First-principles data

We ran optB88-vdW//r2SCAN+rVV10 on the reaction Ru(chd)(CO)2* + H2 → Ru(chd)(CO)2(H2) (which leaves the surface) on amorphous Ta2O5 with an OH density of 4.7 nm⁻², functionalized through Ru(chd)(CO)3 → Ru(chd)(CO)2* + CO, chd = cyclohexadiene (1.27 nm² of surface per supercell) (remark: not checked against measurements; one patch of a glass that a learned potential made; the precursor's own reaction is doubtful; the slab has a lower form) and found that its energy of the adsorbed products relative to the separated reactants is -0.13 eV, its ΔE_rxn (separated reactants → separated products) is 0.96 eV and its product desorption energy is 1.09 eV. When the reaction Ru(EtCp)2 → C14H17Ru* + H* (by C-H scission; Ru(EtCp)2 = bis(ethylcyclopentadienyl)ruthenium) at a full inhibitor layer of ethanol (bound by EtOH + OH* → C2H5O* + H2O; 3.4 per nm²) on amorphous MoO3 surface bearing 4.1 OH groups per square nanometer, a model of the native oxide on Mo metal (1.46 nm² of surface per supercell) is calculated with HSE06-D3(BJ)//r2SCAN+rVV10 (remark: not checked against measurements; its electronic state is in doubt; may be too low, as electrons probably enter the slab's coarsely sampled conduction band; one patch of a glass that a learned potential made; the reference layer relaxed to a lower form), the energy of the adsorbed products relative to the separated reactants is -1.30 eV.